Calculated properties

formula	space group	system	theory	remark	result	measured
MgIn₂Se₄	I4̄	-	r2SCAN+rVV10	without LO-TO splitting	highest zone-center phonon 295 cm⁻¹	-
RbNaGe₂I₆	P2₁	-	DFT-HSE06	-	calculated least direct gap 3.05 eV; calculated band gap with spin-orbit coupling 2.78 eV	-
TaAl	P4/mmm	-	DFT-r2SCAN	-	density 10.43 g/cm³; energy above competing phases 51 meV/atom; cohesive energy 6.05 eV/atom; states at Fermi level 0.37 per eV per atom	-
LuAgSe₂	I4₁md	-	DFT-r2SCAN	-	electronic permittivity 8.17	-
YbHfO₃	Pnma	-	DFT-r2SCAN	-	magnetic moment 0.0 μB per atom	-
CaSn2F6	P-1	-	DFT-HSE06	-	calculated least direct gap 4.37 eV	-
SnS	P2₁/m	gap: HSE06, wavelength: 589, thickness: 500	an independent-particle absorption spectrum (r2SCAN, shifted to HSE06's gap)	-	calculated height of the onset of absorption above the band gap 0.58 eV; spread of the onset of absorption between polarisations 0.18 eV; absorption coefficient at 589 nm 26.34 per μm; limiting solar efficiency of a film 500 nm thick 12.6 %; refractive index at 589 nm 5.29; birefringence at 589 nm 1.166	SnS (orthorhombic): refractive index = 3.6 (single crystal, infrared, extrapolated to zero wavelength, excluding lattice and free-carrier parts, infrared reflection)
BiSCl	Pnma	-	DFT-r2SCAN	-	hole mass in the heaviest direction 2.02 mₑ; density-of-states mass of the holes 4.46 mₑ; holes' distance to the next band at their edge 0.00 eV; holes' least distance to the next band, among the states near their edge 0.00 eV	-
LiZnI₅	P1	-	DFT-HSE06	-	calculated band gap 2.5 eV	-
LiCa2AsO	Ima2	-	DFT-r2SCAN	without LO-TO splitting	highest zone-center phonon 462 cm⁻¹	-
Ba₂TlSn₄Bi	R3̄m	-	r2SCAN+rVV10	-	calculated band gap 0.0 eV	-
RbMn₂PSe	I4mm	-	r2SCAN+rVV10	or more	hole mass in the heaviest direction 50 mₑ	-
LaBiO₂Se	I4mm	no spin	DFT-r2SCAN	-	formation energy -2.2 eV per atom	-
LiBiOS	P4/nmm	-	r2SCAN+rVV10	-	formation energy -1.2 eV per atom	-
(NF3)(BrF5)	Cm	-	DFT-HSE06	-	calculated band gap 5.7 eV	-
RbBaIrH6	P4/nmm	-	DFT-r2SCAN	-	formation energy -0.6 eV per atom	-
TeO₂	P2₁2₁2₁	-	r2SCAN+rVV10	-	change of the mean refractive index with pressure 31.54 10⁻³ per GPa; largest stress-optic coefficient 26.56 per TPa; largest acousto-optic figure of merit for longitudinal sound 95.2 10⁻¹⁵ s³/kg; largest Brillouin figure n⁷p²/ρv 934.4 10⁻⁹ m² s/kg	-
Mg3NiPt2Sn3	I-4m2	-	DFT-r2SCAN	-	width of the hyperbolic range of photon energy 0.00 eV; chroma C* 18; lightness L* 82; redness a* 0.00; yellowness b* 18; least plasma energy over polarisations 5.79 eV	-
Sr4Mg3Hg	Im-3m	-	DFT-r2SCAN	-	formation energy -0.2 eV per atom	-
TlCuSe	P4/nmm	-	DFT-HSE06	-	magnetic moment 0.0 μB per atom	-
YScS₃	Pnma	-	DFT-HSE06	-	magnetic moment 0.0 μB per atom	-
Fe₂Ga₂S₅	P3̄m1	element: Fe	PBEsol+U+V (U and V by linear response)	-	largest moment of an atom by PBEsol+U+V 3.50 μB	-
NaMg2Pd2Pt	P4/mmm	compare: mixture	DFT-PBEsol	-	volume in PBEsol 16.31 Å³ per atom; formation energy in PBEsol -0.505 eV per atom	-
Ti₃B₂C₂	R3̄m	compare: mixture	DFT-PBEsol	-	volume in PBEsol 9.26 Å³ per atom; formation energy in PBEsol -0.997 eV per atom	-